DFT results

[HSE06] Ga3NAs2 in Pmm2, neutral As vacancy (site 1 of 3), cell size N_atoms = 24: calculated gap between the highest occupied and lowest unoccupied levels = 0.000 eV
[DD-RSH-CAM] MoZnInF6 in P312, neutral F vacancy, 27-atom cell: calculated gap between the highest occupied and lowest unoccupied levels = 3.238 eV, net magnetic moment of the simulation cell (spin only) = 10 μ_B, maximum spin magnetic moment on a single atom = 2.179 μ_B
[PBE0] rhombohedral GaLaO3 in R-3c, vanadium substituting for La, 1-in-6 replacement: calculated gap between the highest occupied and lowest unoccupied levels = 4.035 eV, net magnetic moment of the simulation cell (spin only) = 2 μ_B, maximum spin magnetic moment on a single atom = 1.618 μ_B
[PBEsol] gold cobalt sulfide AuCoS2 in P6_3/mmc, Pb substituting for Co, 1-in-8 replacement: calculated gap between the highest occupied and lowest unoccupied levels = 0.000 eV
[TM] alpha2-AlTi3, Re substituting for Al, 1-in-6 replacement: calculated gap between the highest occupied and lowest unoccupied levels = 0.000 eV
[HSE06] strontium arsenide Sr2As in I4/mmm, P substituting for As, 1-in-10 replacement: calculated gap between the highest occupied and lowest unoccupied levels = 0.134 eV
[HSE06] CaY2O4 in Fd-3m, V substituting for Y, 1 in 16: calculated gap between the highest occupied and lowest unoccupied levels = 3.361 eV, net magnetic moment of the simulation cell (spin only) = 2 μ_B, maximum spin magnetic moment on a single atom = 1.704 μ_B
[LDA] Bi2InSb3Te9 in P3m1, Sn substituting for Bi (site 1 of 2), 1 in 6: calculated gap between the highest occupied and lowest unoccupied levels = 0.000 eV
[optB86b-vdW] tin germanide SnGe3 in P-6m2: calculated gap between the highest occupied and lowest unoccupied levels = 0.000 eV
[PBEsol] In2Ag2SSe3 in C2, Ge substituting for In, 1-in-8 replacement: calculated gap between the highest occupied and lowest unoccupied levels = 0.000 eV
[WC] lithium oxide LiO in C2/m, Mg substituting for Li, 12.5% Mg-doped: calculated gap between the highest occupied and lowest unoccupied levels = 0.776 eV
[HSE06] Ga5InAs3Sb3 in Pm, Pb substituting for Ga (site 5 of 5), 1-in-10 replacement: calculated gap between the highest occupied and lowest unoccupied levels = 0.000 eV
[HSE06+D3(BJ)] InSiTe3 in P-31m, Tl substituting for Si, 25% Tl-doped: calculated gap between the highest occupied and lowest unoccupied levels = 0.000 eV
[PBEsol] Al3In3As4Sb2 in P2, Cd substituting for In (next to 2 As and 2 Sb), 1-in-6 replacement: calculated gap between the highest occupied and lowest unoccupied levels = 0.000 eV
[HSEsol] MgZrN2 in Pnma, Cu substituting for Mg, 1 in 8: calculated gap between the highest occupied and lowest unoccupied levels = 1.836 eV, net magnetic moment of the simulation cell (spin only) = 1 μ_B, maximum spin magnetic moment on a single atom = 0.574 μ_B
[LDA] Sb2SeTe2 in P-1, As substituting for Se (6-fold site), 1 in 6: calculated gap between the highest occupied and lowest unoccupied levels = 0.000 eV
[HSE06] CuGeO3, neutral Cu vacancy in a sheet, 30-atom cell (remark: not the ground state): calculated gap between the highest occupied and lowest unoccupied levels = 1.033 eV, net magnetic moment of the simulation cell (spin only) = 3 μ_B, maximum spin magnetic moment on a single atom = 0.764 μ_B
[r2SCAN] In5Ga3As4Sb4 in P1, neutral Ga-on-In antisite (site 2 of 5), 32-atom cell: calculated gap between the highest occupied and lowest unoccupied levels = 0.000 eV
[HSE06+D3(BJ)] zirconium titanium tin sulfide ZrTi2SnS8 in P3m1, As substituting for S (site 2 of 8), 1-in-24 replacement: calculated gap between the highest occupied and lowest unoccupied levels = 0.000 eV
[HISS] TlCoCl3 in P63/mmc, neutral Tl-on-Co antisite, 30-atom cell: calculated gap between the highest occupied and lowest unoccupied levels = 0.451 eV, net magnetic moment of the simulation cell (spin only) = 14 μ_B, maximum spin magnetic moment on a single atom = 2.722 μ_B
[revPBE0] tilasite (MgCaAsO4F), Sn substituting for As, 1-in-4 replacement: calculated gap between the highest occupied and lowest unoccupied levels = 3.334 eV, net magnetic moment of the simulation cell (spin only) = 1 μ_B, maximum spin magnetic moment on a single atom = 0.481 μ_B
[HSE06] lithium copper oxide Li2CuO2 in C2/m, S substituting for O, 1-in-12 replacement: calculated gap between the highest occupied and lowest unoccupied levels = 2.238 eV, net magnetic moment of the simulation cell (spin only) = 6 μ_B, maximum spin magnetic moment on a single atom = 0.715 μ_B
[r²SCAN+D3(BJ)] Hf2Se3Te in Cm, neutral Cu at an interstitial site, cell size N_atoms = 36: calculated gap between the highest occupied and lowest unoccupied levels = 0.000 eV
[r²SCAN+rVV10] lutetium copper oxide LuCuO3 in Pnma, F substituting for O (next to 2 Cu), 1-in-24 replacement: calculated gap between the highest occupied and lowest unoccupied levels = 0.000 eV
[N12] kesterite ZnCu2GeTe4, Rh substituting for Ge, 1-in-4 replacement: calculated gap between the highest occupied and lowest unoccupied levels = 0.000 eV
[RS-DDH] potassium titanium oxide K2Ti2O5 in C2/m, P substituting for O (next to 1 Ti), 1-in-20 replacement: calculated gap between the highest occupied and lowest unoccupied levels = 2.690 eV, net magnetic moment of the simulation cell (spin only) = 1 μ_B, maximum spin magnetic moment on a single atom = 0.357 μ_B
[r²SCAN+rVV10] Sn4GeSi3 in Amm2, Pb substituting for Ge, 1 in 4: calculated gap between the highest occupied and lowest unoccupied levels = 0.137 eV
[DD-RSH-CAM] barium yttrium oxide Ba3Y4O9 in R3, K substituting for Y (site 2 of 4), 1-in-8 replacement: calculated gap between the highest occupied and lowest unoccupied levels = 1.666 eV, net magnetic moment of the simulation cell (spin only) = 2 μ_B, maximum spin magnetic moment on a single atom = 0.826 μ_B
[PBEsol] cesium tin zinc telluride Cs2SnZn2Te4 in P-1, neutral native Sn interstitial, cell size N_atoms = 27: calculated gap between the highest occupied and lowest unoccupied levels = 0.199 eV
[sX-LDA] tungsten oxide WO3 in P4/nmm, Si substituting for W, 1-in-8 replacement: calculated gap between the highest occupied and lowest unoccupied levels = 1.065 eV, net magnetic moment of the simulation cell (spin only) = 2 μ_B, maximum spin magnetic moment on a single atom = 1.483 μ_B
[PBEsol] In5GaSb6 in Cm, Te substituting for Sb (site 4 of 6), 1 in 18: calculated gap between the highest occupied and lowest unoccupied levels = 0.000 eV
[r2SCAN] tantalum niobium nitride TaNb3N4 in Amm2: calculated gap between the highest occupied and lowest unoccupied levels = 0.000 eV